Simulation summary

| Compound | System | Theory | Remark | Hf 4f7/2 CLS relative to Hf coordinated to 4 Cl in an isolated HfCl₄ molecule [eV] | Hf 4f7/2 CLS in the initial-state approximation, relative to Hf bonded to 4 Cl in an isolated HfCl₄ molecule [eV] | Hf 4f7/2 core-level shift minus its initial-state part, relative to Hf bonded to 4 Cl in gas-phase HfCl₄ [eV] |
|---|---|---|---|---|---|---|
| amorphous HfO₂ with 6.7 OH groups/nm² | Hf atom (in Cl2HHfO; bonded to O and 2 Cl, and to 2 O of the surface) of the adsorbed product of the step O-HfCl3* + H2O → O-HfCl2(OH)* + HCl (earlier: HfCl4 binds at O-H and loses Cl as HCl), adsorption density 0.84 nm⁻² | r2SCAN ΔSCF on r2SCAN+rVV10 geometries | not checked against measurements; one small patch, and a learned potential made the glass; the product may have lower forms; less sure for a transition metal in a compound | -3.00 | -2.16 | -0.84 |